rev-vdW-DF2 run on Cu(dmap)2(ads) → Cu(CH3N(CH3)CH2CH(CH2)O)(dmap)(ads) + H(ads) on θ-CuAl2(001) with Al termination and 2.7 CH3CH(CH2)CH3/nm² preadsorbed, 1.83 nm² cell, dmap: 1-dimethylamino-2-propoxide (remark: this method missed its lab check on clean surfaces' barriers; the surface itself rearranges; the layer rearranges into a higher form than its reference, and a lower one may exist; the search may have missed a lower arrangement of the layer; it binds differently on the clean surface) finished: ETS(covered) − ETS(clean), both relative to the gas phase = 0.69 eV
RPBE//rev-vdW-DF2 run on the reaction SiHCl3* → SiCl3* + H* on Ni/Si-terminated NiSi(111) precovered with 1.7 CH2CHCH2 per nm², 1.16 nm² cell finished: ETS(covered) − ETS(clean), both relative to the gas phase = -0.02 eV
RPBE//rev-vdW-DF2 run on hydrogen loss from adsorbed HCOOH (HCOOH* → HCOO* + H*) on the Rh(111) slab carrying 1.9 preadsorbed C5H4Me groups per nm², simulation cell of 1.57 nm² in the surface plane (remark: the clean surface's cell may differ in width) finished: ETS(covered) − ETS(clean), both relative to the gas phase = 0.06 eV
rev-vdW-DF2 run on reaction Mo((CH3)3CN)2(N(CH3)2)2* → Mo(CH3C(CH2)(CH3)N)((CH3)3CN)(N(CH3)2)2* + H* on Si-terminated tetragonal MoSi2(112) precovered with 4.8 Cl per nm², simulation cell of 1.65 nm² in the surface plane (remark: this method missed its lab check on clean surfaces' barriers; the surface itself rearranges; the layer rearranges into a higher form than its reference, and a lower one may exist; it binds differently on the clean surface) finished: ETS(covered) − ETS(clean), both relative to the gas phase = 1.60 eV
optB88-vdW//rev-vdW-DF2 run on reaction Ru(C2H5)Cp(CO)2* → RuCp(CO)2* + C2H5* on Ru(10-15) precovered with 4.1 C2H5 per nm², simulation cell of 1.69 nm² in the surface plane (remark: the same calculation in rev-vdW-DF2 missed its lab check on clean surfaces' barriers; it binds differently on the clean surface) finished: ETS(covered) − ETS(clean), both relative to the gas phase = 1.01 eV
rev-vdW-DF2 run on reaction RhCl3* + Si* → RhCl2* + SiCl* on Si-terminated MnP-type RhSi(011) (axes b < a < c) precovered with 12.6 Si per nm², simulation cell of 1.58 nm² in the surface plane (remark: this method missed its lab check on clean surfaces' barriers; the barrier may be too high, as the path starts above the reactants' lowest state; the surface itself rearranges; the layer rearranges into a higher form than its reference, and a lower one may exist; the search may have missed a lower arrangement of the layer; the clean surface's value is doubtful; further bonds break past the saddle) finished: ETS(covered) − ETS(clean), both relative to the gas phase = 1.15 eV
rev-vdW-DF2 run on reaction Ir(EtCp)(cod)* → Ir(cyclo[C(CHCH3)CHCHCHCH])(cod)* + H* on Ir(111) precovered with 3.7 CO per nm², 1.61 nm² cell, cod: 1,5-cyclooctadiene (remark: this method missed its lab check on clean surfaces' barriers; it binds differently on the clean surface) finished: ETS(covered) − ETS(clean), both relative to the gas phase = 0.00 eV
RPBE//rev-vdW-DF2 run on the reaction TiCpCl3* → Ti(cyclo[CCHCHCHCH])Cl3* + H* on Si-terminated C54-TiSi2(111) precovered with 17.6 Ti per nm², 1.36 nm² cell (remark: only an estimate, as no saddle converged; it binds differently on the clean surface; further bonds break past the saddle) finished: ETS(covered) − ETS(clean), both relative to the gas phase = -3.84 eV